Calculated properties

- rhombohedral copper indium sulfide (CuInS$_2$) (R3m): AM05 (remark: doubtful: it includes the strain energy of another functional's geometry) relative energy vs. the I$\bar{4}$2d polymorph 65.47 meV atom⁻¹
- tetragonal silver indium telluride (AgInTe$_2$) (P$\bar{4}$m2): PBEsol+SOC (remark: doubtful: it includes the strain energy of another functional's geometry) relative energy vs. the I$\bar{4}$2d polymorph 8.75 meV atom⁻¹
- CuAlSe2 (R3m): HSE06+D3(BJ) (remark: doubtful: it includes the strain energy of another functional's geometry) relative energy vs. the I$\bar{4}$2d polymorph 111.1 meV atom⁻¹
- tetragonal silver aluminum selenide (AgAlSe$_2$) (P4$_2$/m): PBEsol relative energy vs. the I$\bar{4}$2d polymorph 68.88 meV atom⁻¹
- 1T-GeS2 (P-3m1): r2SCAN+rVV10 relative energy vs. the I$\bar{4}$2d polymorph 114.4 meV atom⁻¹
- orthorhombic silicon disulfide: RPA@r2SCAN relative energy vs. the I$\bar{4}$2d polymorph -4.39 meV atom⁻¹
- ZnSnAs2 (P-4m2): PBEsol relative energy vs. the I$\bar{4}$2d polymorph 4.32 meV atom⁻¹
- tetragonal ordered HgS$_{0.5}$Se$_{0.5}$ (P$\bar{4}$m2): SCAN+rVV10 relative energy vs. the I$\bar{4}$2d polymorph 2.84 meV atom⁻¹
- rhombohedral silver aluminum sulfide (AgAlS$_2$) (R$\bar{3}$m): WC relative energy vs. the I$\bar{4}$2d polymorph 17.68 meV atom⁻¹